Computed values

monoclinic gallium sesquioxide, Au dopant on a Ga site, octahedral Ga site, neutral charge state
functional: r²SCAN
Au self-force constant along the softest principal axis: 15.9 eV/Å²
on-site force constant of Au along the intermediate principal axis: 36.4 eV/Å²
on-site force constant of Au along the stiffest direction: 38.2 eV/Å²